r2SCAN+rVV10 on rev-vdW-DF2 geometries run on OH-terminated α-quartz SiO2(0001) with 9.7 geminal OH groups per nm², ordered monolayer of the aminosilane C22H49NSi (O-H* + R-SiMe2(NMe2) → O-SiMe2R* + HNMe2, R = octadecyl), 3.25 molecules per nm², 2 per cell (remark: this kind of calculation missed its lab check; such changes were mostly too negative) finished: change in work function on coating (the step in the vacuum level, with no band bending) = -1.23 eV
r²SCAN run on a-InGaZnO4, In atom (bonded to 4 O; 3.70 Å from the defect) at an O vacancy holding one H (charge +1; as H on metal; the missing O was bonded to 2 In and 1 Ga; nearest metals Ga at 1.9 Å, In at 2.1 Å, In at 2.7 Å, In at 3.5 Å and In at 3.6 Å) (remark: such values missed their lab check, which had only other elements; a learned potential made the glass) finished: quadrupole coupling C_Q of ¹¹⁵In = -140 MHz, field-gradient asymmetry η = 0.59